Calculated properties

formula  symmetry  system  functional  remark  result
CrMo6Ta  Cmmm, #65  -  SevenNet-0 (machine-learned potential)  -  compression modulus 232 GPa
AgGdMg2  I4/mmm, #139  -  DFT-HSE06  -  mean atomic volume 22.4 A^3/atom
MoPtS4  C2/m, #12  -  DFT (LDA)  -  electronic density of states near the Fermi level (within about 0.2 eV) 0.522 states/eV per atom
C4SiTa2Ti  P3m1, #156  P3m1 order with 10% unlike pairs  HSEsol  doubtful: the average over energy may be far from the value at the Fermi level itself, and can even change the other way  electronic density of states near the Fermi level (within about 0.4 eV) 0.248 states/eV per atom
MgS4Ta2  Imm2, #44  -  DFT-r2SCAN  doubtful: the gap is so narrow that the bands may be inverted  mh* (harmonic average over directions) 0.551 m₀
scheelite-type barium tungstate  I4_1/a, #88  -3.6% uniaxial strain along [001]  DFT-HSE06  -  mean atomic volume 16.7 A^3/atom
CH8N4O4Te  P-1, #2  -  HSE06+D3(BJ)  -  theoretical smallest valence-to-conduction band gap at the same k-point 4.580 eV; mh* (harmonic average over directions) 2.493 m₀
Al2AsGaP2  I4mm, #107  +1% biaxial strain in the (110) plane  GFN1-xTB (tight binding)  -  E(ε) − E(0) 2.094 meV atom⁻¹; half-trace of the in-plane stress tensor (compression negative) 1.795 GPa
Au6MnTa  C2/m, #12  -  BEEF-vdW  -  electronic density of states near the Fermi level (within about 0.2 eV) 0.495 states/eV per atom; spin polarization near the Fermi level -18.16 %; largest on-site spin moment 4.136 μB
Cu2HgSSiTe3  Cm, #8  -  TASK  -  mh* (harmonic average over directions) 0.242 m₀
BeHg3S3Te  Amm2, #38  -  PET-OMAD-S+D3(BJ) (machine-learned potential)  -  mean atomic volume 23.4 A^3/atom
AsB3N2  Fmm2, #42  on the lattice of B3N2P  vdW-DF  -  theoretical electronic band gap 0.00 eV